Calculated properties

[r2SCAN] Zn₂MnSrBaAs₂O₂ (space group I4mm, tetragonal), (001) in-plane biaxial strain of +1%, no out-of-plane cell relaxation: D(E) averaged from about 0.2 eV below to about 0.2 eV above E_F = 0.055 states/eV per atom, spin polarization near E_F = 42.32 %, maximum local spin moment = 4.358 Bohr magnetons, E_strain = 2.395 meV atom⁻¹, half-trace of the in-plane stress tensor (compression negative) = 2.089 GPa
[vdW-DF-cx] BiAuS₂ (space group R-3m, rhombohedral), in the unit cell of AgBiS₂: D(E) averaged from about 0.2 eV below to about 0.2 eV above E_F = 0.163 states/eV per atom, average v_F = 4.805 10⁵ m/s
[HISS] Re₅Sc (space group C2/m, monoclinic): D(E) averaged from about 0.2 eV below to about 0.2 eV above E_F = 0.546 states/eV per atom
[r2SCAN+SOC] Ga₂Mn₂Y₂B (space group C2/m, monoclinic), (100) in-plane biaxial strain of +1%, no out-of-plane cell relaxation: D(E) averaged from about 0.2 eV below to about 0.2 eV above E_F = 0.600 states/eV per atom
[HSE06] Ge₃Se₄ (space group C2/m, monoclinic): D(E) averaged from about 0.2 eV below to about 0.2 eV above E_F = 0.294 states/eV per atom
[PBEsol] RhBa₄P (space group C2/m, monoclinic), biaxially strained by -1.6% in the (001) plane: D(E) averaged from about 0.2 eV below to about 0.2 eV above E_F = 0.774 states/eV per atom, E_strain = 1.747 meV atom⁻¹, half-trace of the in-plane stress tensor (compression negative) = -0.349 GPa
[LDA] Ta3NbW2Pt2 (space group Pmm2): D(E) averaged from about 0.2 eV below to about 0.2 eV above E_F = 0.790 states/eV per atom
[LAK] Cs2NaNbOF5 (space group I4mm), +1% uniaxial strain along [110]: D(E) averaged from about 0.2 eV below to about 0.2 eV above E_F = 0.547 states/eV per atom